Simulation summary

| crystal | functional | remark | result |
|---|---|---|---|
| the reaction CH3NH* → CH3N* + H* on Ru(0001) | harmonic transition-state theory on rev-vdW-DF2 | this method missed its lab check on barriers | log10(k_f/s⁻¹) at 200 °C 7.9; log10(k_f/s⁻¹) at 300 °C 8.9; log10(k_f/s⁻¹) at 400 °C 9.5; log10(k_rev/s⁻¹) at 300 °C, per site at unit coverages 0.2 |
| CH₃CH₂CH₂* → CH₃CH₂CH* + H* on Mo(321) | optB88-vdW//rev-vdW-DF2 | the same calculation in rev-vdW-DF2 missed its lab check | E_TS − E_IS, with the adsorbed reactant as initial state 0.79 eV |